Simulation summary

formula & symmetry & functional & average volume per atom [A^3/atom] \\
\hline
Sr2GaNbO6 & Fm-3m & GGA-PBEsol & 12.2 \\